## otherwise H-covered Si(001)-2×1 with rebonded SB steps, reaction Ge2H6(g) → GeH3* + GeH3* (dissociative adsorption) at the two atoms of the upper terrace's last dimer (bare Si and bare Si), 4.73 nm² cell
transition-state theory on HSE06-D3(BJ)//r²SCAN+rVV10 with a ωB97M-V cluster correction results
remark: r2SCAN+rVV10 missed its lab check on barriers
log10 of the rate constant of crossing the barrier in s⁻¹ (from the adsorbed state, 800 °C): 9.1
log10 of the rate constant of crossing the barrier in s⁻¹ (from the adsorbed state, 1000 °C): 9.6

## α-cristobalite SiO₂(101) surface with a single-silanol density of 4.9 nm⁻², reaction O-MoCl4* + HCOOH → O-MoCl3(O2CH)* + HCl (co-reactant's ligand exchange; following O-H* + MoCl5 → O-MoCl4* + HCl; the grafted Mo is bonded to one O of the surface), 1.63 nm² cell
transition-state theory on rev-vdW-DF2//r²SCAN+rVV10 results
remark: r2SCAN+rVV10 missed its lab check on barriers; a lower path may exist
log10 of the rate constant of crossing the barrier in s⁻¹ (from the adsorbed state, 300 °C): 7.1
log10 of the rate constant of crossing the barrier in s⁻¹ (from the adsorbed state, 400 °C): 8.0